r²SCAN+DMFT at 600 K with a fixed double counting, paramagnetic gives MnNi2Pt3 (Cmmm) (double counting: fixed, kelvin: 600) a theoretical paramagnetic-phase band gap from dynamical mean-field theory of 0.0 eV, a maximum persistent local magnetic moment along one axis in the paramagnetic state (DMFT) of 3.80 Bohr magnetons and a largest DMFT instantaneous local moment m_inst along the spin quantisation axis of 3.91 Bohr magnetons.

r²SCAN+DMFT at 600 K with a fixed double counting, paramagnetic predicts that B2 FeRh (Pm-3m) (double counting: fixed, kelvin: 600) has a theoretical paramagnetic-phase band gap from dynamical mean-field theory of 0.0 eV, a maximum persistent local magnetic moment along one axis in the paramagnetic state (DMFT) of 2.79 Bohr magnetons and a largest DMFT instantaneous local moment m_inst along the spin quantisation axis of 2.96 Bohr magnetons.

r²SCAN+DMFT at 600 K, paramagnetic gives Ba4Ir9O27 (P-3m1) (double counting: following, kelvin: 600) a theoretical paramagnetic-phase band gap from dynamical mean-field theory of 0.0 eV, a maximum persistent local magnetic moment along one axis in the paramagnetic state (DMFT) of 0.19 Bohr magnetons and a largest DMFT instantaneous local moment m_inst along the spin quantisation axis of 1.48 Bohr magnetons.

r²SCAN+DMFT at 600 K with a fixed double counting, paramagnetic predicts that Fe3Pd5Al (C2) (double counting: fixed, kelvin: 600) has a theoretical paramagnetic-phase band gap from dynamical mean-field theory of 0.0 eV, a maximum persistent local magnetic moment along one axis in the paramagnetic state (DMFT) of 2.74 Bohr magnetons and a largest DMFT instantaneous local moment m_inst along the spin quantisation axis of 2.90 Bohr magnetons.

r²SCAN+DMFT at 600 K with a fixed double counting, paramagnetic gives WMn3B4 (Pm) (double counting: fixed, kelvin: 600) a theoretical paramagnetic-phase band gap from dynamical mean-field theory of 0.0 eV and a largest DMFT instantaneous local moment m_inst along the spin quantisation axis of 2.37 Bohr magnetons.

r²SCAN+DMFT at 600 K with a fixed double counting, paramagnetic predicts that Fe6GeSb3 (P63/m) (double counting: fixed, kelvin: 600) has a theoretical paramagnetic-phase band gap from dynamical mean-field theory of 0.0 eV, a maximum persistent local magnetic moment along one axis in the paramagnetic state (DMFT) of 2.03 Bohr magnetons and a largest DMFT instantaneous local moment m_inst along the spin quantisation axis of 2.45 Bohr magnetons.

r²SCAN+DMFT at 600 K with a fixed double counting, paramagnetic gives FeCoSb (F-43m) (double counting: fixed, kelvin: 600) a theoretical paramagnetic-phase band gap from dynamical mean-field theory of 0.0 eV, a maximum persistent local magnetic moment along one axis in the paramagnetic state (DMFT) of 2.50 Bohr magnetons and a largest DMFT instantaneous local moment m_inst along the spin quantisation axis of 2.74 Bohr magnetons.